Within PBEsol, ScSbSeTe2 in P21/m (-4.5% biaxial strain in the (001) plane, other dimensions held) is found to have a mean electron effective mass of 0.63 m_e.